Formula & Space group & Case & Theory & Remark & Result \\
\hline
Ta2N & P-31m & Y substituting for Ta, 1 in 18 & WC & - & near-Fermi-level density of states (DOS, window half-width ≈ 0.4 eV) 0.309 states/eV per atom \\
Ru2IrSi3 & P4/mmm & (110) face, 4.2 Å thick layer & r²SCAN & - & E_vac − EF 4.98 eV \\
RhNiCu4 & P4/mmm & (110) face, 3.6 Å thick layer & PBEsol & - & γ_surf 2.10 J/m2 \\
SrSn2Te3 & C2/m & sulfur replacing tellurium (site 1 of 2), sublattice concentration 1/15 & HISS & doubtful: the cells may differ in a second way, such as a distortion that only some of them made, so their differences needn't come from the stated change & calculated maximum bandgap in the neighbourhood of the Fermi energy 1.577 eV; calculated highest occupied to lowest unoccupied eigenvalue gap 1.577 eV \\
Sr4LiAg3Te4F4 & I-42m & - & PET-MAD-S 1.6 (machine-learned potential) & - & S-wave velocity of the polycrystalline material 1.995 km s⁻¹; θD from the mean sound velocity 234.3 K \\
NaAgZnCdIn2S6 & Pm & - & MVS & - & hole effective mass (harmonic mean over directions) 0.739 mₑ \\
AuAg & Pmma & (001) face, 20.0 Å thick layer & vdW-DF-cx & - & calculated Eg 0.00 eV \\
La2Os4Ga3CuC2 & I4mm & - & HSE06 & - & ΔEf -0.32 eV per atom \\
Mn2SCl2 & C2/m & chromium replacing manganese, sublattice concentration 1/12 & r²SCAN+rVV10 & - & calculated maximum bandgap in the neighbourhood of the Fermi energy 0.908 eV; calculated highest occupied to lowest unoccupied eigenvalue gap 0.849 eV \\
Sr2Cu4GeAs3 & P-4m2 & neutral vacant strontium site, 30-site supercell & r²SCAN & - & near-Fermi-level density of states (DOS, window half-width ≈ 0.4 eV) 0.355 states/eV per atom \\
Ag3Cu2Al5 & Cm & gallium replacing aluminum (next to 1 Ag, 6 Al and 5 Cu), sublattice concentration 1/15 & PBEsol & - & energy of substitution 0.11 eV \\
cubic SrTiO3 & Pm-3m & As substituting for Ti, 1 in 8 & AM05 & doubtful & net spin magnetic moment per cell 0.231 μB; maximum local spin moment 0.048 μB \\